Simulation summary

Calculations on a free-standing [0001] nanowire (d = 1.18 nm) of molybdenum phosphide (MoP) (space group P-6m2) (longitudinal transport at 300 K, one 24-atom Mo₁₂P₁₂ unit per period) with RPBE on rescaled r²SCAN geometries (remark: not checked against measurements) yield a ballistic conductance at -0.2 eV relative to the Fermi level of 13.3 G₀, a ballistic conductance at -0.1 eV relative to the Fermi level of 10.6 G₀, a ballistic conductance at +0.1 eV relative to the Fermi level of 10.5 G₀ and a ballistic conductance at +0.2 eV relative to the Fermi level of 11.8 G₀.
Calculations on a free-standing [110] nanowire (d = 0.57 nm) of rhodium aluminide (RhAl) (space group Pm-3m) (longitudinal transport at 300 K, one 8-atom Al₄Rh₄ unit per period) with DFT-r2SCAN (remark: not checked against measurements) yield a ballistic conductance at -0.2 eV relative to the Fermi level of 4.79 G₀, a ballistic conductance at -0.1 eV relative to the Fermi level of 4.05 G₀, a ballistic conductance at +0.1 eV relative to the Fermi level of 3.98 G₀ and a ballistic conductance at +0.2 eV relative to the Fermi level of 4.01 G₀.
With PBEsol on rescaled r²SCAN geometries, we obtain for a free-standing [10-10] nanowire (d = 0.99 nm) of tantalum nitride (TaN) (space group P-6m2) (longitudinal transport at 300 K, one 36-atom Ta₁₈N₁₈ unit per period) (remark: not checked against measurements; very sensitive to the Fermi level) a ballistic conductance at -0.2 eV relative to the Fermi level of 2.55 G₀, a ballistic conductance at -0.1 eV relative to the Fermi level of 3.00 G₀, a ballistic conductance at +0.1 eV relative to the Fermi level of 2.76 G₀ and a ballistic conductance at +0.2 eV relative to the Fermi level of 2.64 G₀.
Calculations on a free-standing [100] nanowire (d = 0.64 nm) of nickel monosilicide (NiSi) (space group Pnma) (longitudinal transport at 300 K, one 14-atom Ni₇Si₇ unit per period) with RPBE on rescaled r²SCAN geometries (remark: not checked against measurements; partly reconstructed from the ideal cut; functionals differ widely on its moments) yield a G_ball of 1.72 G₀, an area-normalized ballistic conductance of 0.397 ×10¹⁵ S/m², a ratio of ballistic conductance per cross-sectional area to that of the bulk of 0.623, a conductivity ratio σ/σ_bulk assuming equal, constant relaxation times of 0.194 and a percentage of ballistic conductance carried by majority-spin electrons of 46 %.
With DFT-r2SCAN, we obtain for a free-standing [100] nanowire (d = 0.96 nm) of titanium nitride (TiN) (space group Fm-3m) (longitudinal transport at 300 K, one 32-atom Ti₁₆N₁₆ unit per period) (remark: not checked against measurements; magnetic here, unlike the bulk, perhaps spuriously; its moments gain little, and may vanish with more k-points) a ballistic conductance at -0.2 eV relative to the Fermi level of 9.66 G₀, a ballistic conductance at -0.1 eV relative to the Fermi level of 9.15 G₀, a ballistic conductance at +0.1 eV relative to the Fermi level of 10.3 G₀ and a ballistic conductance at +0.2 eV relative to the Fermi level of 10.6 G₀.
Calculations on a free-standing [111] nanowire (d = 0.6 nm) of molybdenum (Mo) (space group Im-3m) (5-atom repeat unit, axial transport at 300 K) with PBEsol + non-self-consistent spin-orbit coupling on rescaled r²SCAN geometries (remark: not checked against measurements) yield a ballistic conductance at -0.2 eV relative to the Fermi level of 5.75 G₀, a ballistic conductance at -0.1 eV relative to the Fermi level of 5.89 G₀, a ballistic conductance at +0.1 eV relative to the Fermi level of 6.00 G₀ and a ballistic conductance at +0.2 eV relative to the Fermi level of 6.23 G₀.
Calculations on a free-standing [001] nanowire (d = 0.76 nm) of platinum silicide (PtSi) (space group Pnma) (longitudinal transport at 300 K, one 18-atom Pt₉Si₉ unit per period) with PBEsol on rescaled r²SCAN geometries (remark: not checked against measurements; partly reconstructed from the ideal cut; gapped, so only thermal carriers conduct and the value is very unsure) yield a G_ball of 0.773 G₀, an area-normalized ballistic conductance of 0.132 ×10¹⁵ S/m², a ratio of ballistic conductance per cross-sectional area to that of the bulk of 0.333 and a conductivity ratio σ/σ_bulk assuming equal, constant relaxation times of 0.182.
With DFT-r2SCAN, we obtain for a free-standing 1.35 nm diameter [100] nanowire of CuAl2 (space group I4/mcm) (60 atoms per repeat, as Al40Cu20, 300 K, current along the wire) (remark: not checked against measurements; partly reconstructed from the ideal cut; the k-mesh may miscount a channel) a G_ball of 7.86 G₀, an area-normalized ballistic conductance of 0.424 ×10¹⁵ S/m², a ratio of ballistic conductance per cross-sectional area to that of the bulk of 0.457 and a conductivity ratio σ/σ_bulk assuming equal, constant relaxation times of 0.229.
Calculations on a free-standing 0.57 nm diameter [110] nanowire of RuAl (space group Pm-3m) (8 atoms per repeat, as Al4Ru4, 300 K, current along the wire) with DFT-r2SCAN (remark: not checked against measurements; magnetic here, unlike the bulk, perhaps spuriously; functionals differ widely on its moments; its moments gain little, and may vanish with more k-points) yield a G_ball of 2.81 G₀, an area-normalized ballistic conductance of 0.865 ×10¹⁵ S/m², a ratio of ballistic conductance per cross-sectional area to that of the bulk of 0.635, a conductivity ratio σ/σ_bulk assuming equal, constant relaxation times of 0.389 and a percentage of ballistic conductance carried by majority-spin electrons of 64 %.
With RPBE on rescaled r²SCAN geometries, we obtain for a free-standing [10-10] nanowire (d = 0.87 nm) of osmium (Os) (space group P6₃/mmc) (20-atom repeat unit, axial transport at 300 K) (remark: not checked against measurements; functionals differ widely on its moments) a ballistic conductance at -0.2 eV relative to the Fermi level of 6.21 G₀, a ballistic conductance at -0.1 eV relative to the Fermi level of 6.25 G₀, a ballistic conductance at +0.1 eV relative to the Fermi level of 5.78 G₀ and a ballistic conductance at +0.2 eV relative to the Fermi level of 7.45 G₀.
With RPBE on rescaled r²SCAN geometries, we obtain for a free-standing 0.78 nm diameter [110] nanowire of Al3Sc (space group Pm-3m) (16 atoms per repeat, as Al12Sc4, 300 K, current along the wire) (remark: not checked against measurements; functionals differ widely on its moments; its moments gain little, and may vanish with more k-points) a G_ball of 4.54 G₀, an area-normalized ballistic conductance of 0.727 ×10¹⁵ S/m², a ratio of ballistic conductance per cross-sectional area to that of the bulk of 1.30 and a conductivity ratio σ/σ_bulk assuming equal, constant relaxation times of 0.590.
With RPBE on rescaled r²SCAN geometries, we obtain for a free-standing [110] nanowire (d = 0.76 nm) of titanium aluminide (TiAl) (space group P4/mmm) (indices of the four-atom cell, 8 atoms per repeat, as Al4Ti4, 300 K, current along the wire) (remark: not checked against measurements) a ballistic conductance at -0.2 eV relative to the Fermi level of 3.64 G₀, a ballistic conductance at -0.1 eV relative to the Fermi level of 4.77 G₀, a ballistic conductance at +0.1 eV relative to the Fermi level of 4.05 G₀ and a ballistic conductance at +0.2 eV relative to the Fermi level of 3.08 G₀.
With RPBE on rescaled r²SCAN geometries, we obtain for a free-standing [100] nanowire (d = 0.84 nm) of rhodium silicide (RhSi) (space group P2₁3) (longitudinal transport at 300 K, one 20-atom Rh₁₀Si₁₀ unit per period) (remark: not checked against measurements) a ballistic conductance at -0.2 eV relative to the Fermi level of 2.76 G₀, a ballistic conductance at -0.1 eV relative to the Fermi level of 2.00 G₀, a ballistic conductance at +0.1 eV relative to the Fermi level of 2.16 G₀ and a ballistic conductance at +0.2 eV relative to the Fermi level of 3.07 G₀.
Calculations on a free-standing 0.43 nm diameter [100] nanowire of Ru2Si (space group Pnma) (6 atoms per repeat, as Ru4Si2, 300 K, current along the wire) with RPBE on rescaled r²SCAN geometries (remark: not checked against measurements) yield a G_ball of 1.67 G₀, an area-normalized ballistic conductance of 0.857 ×10¹⁵ S/m², a ratio of ballistic conductance per cross-sectional area to that of the bulk of 1.71, a conductivity ratio σ/σ_bulk assuming equal, constant relaxation times of 3.32 and a percentage of ballistic conductance carried by majority-spin electrons of 60 %.
With DFT-r2SCAN, we obtain for a free-standing [110] nanowire (d = 0.43 nm) of niobium arsenide (NbAs) (space group I4₁md) (longitudinal transport at 300 K, one 4-atom Nb₂As₂ unit per period) (remark: not checked against measurements; magnetic here, unlike the bulk, perhaps spuriously) a ballistic conductance at -0.2 eV relative to the Fermi level of 1.48 G₀, a ballistic conductance at -0.1 eV relative to the Fermi level of 1.50 G₀, a ballistic conductance at +0.1 eV relative to the Fermi level of 1.51 G₀ and a ballistic conductance at +0.2 eV relative to the Fermi level of 1.73 G₀.
Calculations on a free-standing 0.8 nm diameter [110] nanowire of W (space group Im-3m) (14 atoms per repeat, 300 K, current along the wire) with DFT-r2SCAN (remark: not checked against measurements; magnetic here, unlike the bulk, perhaps spuriously; functionals differ widely on its moments; another spin state competes; the k-mesh may miscount a channel) yield a G_ball of 4.66 G₀, an area-normalized ballistic conductance of 0.724 ×10¹⁵ S/m², a ratio of ballistic conductance per cross-sectional area to that of the bulk of 0.915, a conductivity ratio σ/σ_bulk assuming equal, constant relaxation times of 0.293 and a percentage of ballistic conductance carried by majority-spin electrons of 37 %.
With DFT-PBEsol, we obtain for a free-standing [100] nanowire (d = 0.44 nm) of platinum (Pt) (space group Fm-3m) (4-atom repeat unit, axial transport at 300 K) (remark: not checked against measurements) a G_ball of 3.97 G₀, an area-normalized ballistic conductance of 2.01 ×10¹⁵ S/m², a ratio of ballistic conductance per cross-sectional area to that of the bulk of 0.918, a conductivity ratio σ/σ_bulk assuming equal, constant relaxation times of 0.711 and a percentage of ballistic conductance carried by majority-spin electrons of 50 %.
Calculations on a free-standing [111] nanowire (d = 0.49 nm) of niobium (Nb) (space group Im-3m) (3-atom repeat unit, axial transport at 300 K) with RPBE on rescaled r²SCAN geometries (remark: not checked against measurements; functionals differ widely on its moments) yield a ballistic conductance at -0.2 eV relative to the Fermi level of 3.68 G₀, a ballistic conductance at -0.1 eV relative to the Fermi level of 3.16 G₀, a ballistic conductance at +0.1 eV relative to the Fermi level of 4.71 G₀ and a ballistic conductance at +0.2 eV relative to the Fermi level of 3.27 G₀.
With RPBE on rescaled r²SCAN geometries, we obtain for a free-standing [10-10] nanowire (d = 0.94 nm) of ruthenium (Ru) (space group P6₃/mmc) (24-atom repeat unit, axial transport at 300 K) (remark: not checked against measurements; functionals differ widely on its moments) a G_ball of 7.16 G₀, an area-normalized ballistic conductance of 0.785 ×10¹⁵ S/m², a ratio of ballistic conductance per cross-sectional area to that of the bulk of 0.567, a conductivity ratio σ/σ_bulk assuming equal, constant relaxation times of 0.177 and a percentage of ballistic conductance carried by majority-spin electrons of 50 %.
With RPBE on rescaled r²SCAN geometries, we obtain for a free-standing [111] nanowire (d = 1.31 nm) of gold (Au) (space group Fm-3m) (55-atom repeat unit, axial transport at 300 K) (remark: not checked against measurements) a ballistic conductance at -0.2 eV relative to the Fermi level of 6.68 G₀, a ballistic conductance at -0.1 eV relative to the Fermi level of 7.38 G₀, a ballistic conductance at +0.1 eV relative to the Fermi level of 12.4 G₀ and a ballistic conductance at +0.2 eV relative to the Fermi level of 10.8 G₀.